Crystal; Space group; Case; Functional; Remark; Substitution energy [eV]
NiBiTe; P3m1; Sb_Bi defect, 1/9 substitution; r²SCAN; -; -0.1
CuAl2-type Ta2Ni; -; Ge_Ni defect, 1/8 substitution; r²SCAN; -; -0.5
wurtzite MgSe; P63mc; S_Se defect, 1/18 substitution; GGA-PBEsol; -; -0.4
Hf4NiGe4; C2/m; vanadium at the hafnium position (14-fold site), 1/12 substitution; HSE; doubtful: it includes the strain energy of another functional's geometry; 1.5
HfTa3V4C8; Pm; W_V defect (site 2 of 4), 1/8 substitution; r²SCAN+SOC; doubtful: it includes the strain energy of another functional's geometry; 1.3
In3Ga4PAs6; Cm; Zn_Ga defect (site 3 of 4), 1/12 substitution; GGA-PBEsol; -; 0.6
NaLa2FeO6; R-3; Mn_Fe defect, 1/4 substitution; HSE; doubtful: the cell isn't fully relaxed; 0.1
wolframite-type MgMoO4; -; Au_Mg defect, 1/4 substitution; r²SCAN; -; 8.0
ScAl4N5; I-4m2; Sr substituting for Sc, 1 in 5; r²SCAN; -; 5.4
HfTe2; P63mc; Sc_Hf defect, 1/8 substitution; vdW-DF-cx; doubtful: it includes the strain energy of another functional's geometry; -0.8
Sc3Co2In4; P-6; Fe substituting for Co (6-fold site), 1 in 6; rVV10; -; 0.6
Ag4Cu3Al; R3m; In_Ag defect (site 1 of 4), 1/16 substitution; r²SCAN+SOC; doubtful: it includes the strain energy of another functional's geometry; -0.2
RbFeSe2; C2/c; P_Se defect, 1/16 substitution; PET-OMat-S (machine-learned potential); -; 0.8
Sc2MoAl3; R-3m; Hf_Sc defect, 1/16 substitution; r²SCAN; -; 0.0
KTlCl2; R3m; Eu_K defect, 1/7 substitution; r²SCAN; -; -0.6
Ca2Cu3NiAs4; P-4m2; Fe_Cu defect (4-fold site), 1/12 substitution; GGA-PBEsol; -; 0.0